Computed values

Fe3Pd5 (Pm) by MACE-MPA-0 (machine-learned potential) → bulk modulus 152 GPa
Hf₃Si₃N₈ (R3, rhombohedral) by PET-OMat-S (machine-learned potential) → bulk modulus 162 GPa
ordered Cd₀.₅Mg₀.₅F₂ (Cmmm, orthorhombic) by PBEsol → bulk modulus 93 GPa
rock-salt AgBr (Fm-3m, cubic), initially in the B1 phase by r2SCAN → bulk modulus 45 GPa [measured: bulk modulus = 40.6 GPa (rock salt, 298 K, adiabatic, ultrasonic pulse)]
Mg₄GeSiO₈ (C2/m, monoclinic) by MACE-MPA-0 (machine-learned potential) → bulk modulus 146 GPa
FeCo₅Pd₂ (P3m1, trigonal) by EAM (force field) → bulk modulus 172 GPa
ZrMoN₂ (P-3m1, trigonal) by SevenNet-l3i5 (machine-learned potential) → bulk modulus 334 GPa
GaAlBP₃ (P3m1, trigonal) by PET-MAD-S 1.6 (machine-learned potential) → bulk modulus 97 GPa
ZnSnN₂ (P3m1, trigonal) by CHGNet 0.3.0 (machine-learned potential) → bulk modulus 98 GPa
Cu3Au-type Pt₃Zn by PBE → bulk modulus 214 GPa
Na₅InGe₂ (P2₁/m, monoclinic) by MACE-MPA-0 (machine-learned potential) → bulk modulus 19 GPa
rock-salt NbC by PBE → bulk modulus 301 GPa [measured: bulk modulus = 300 GPa (ultrasonic)]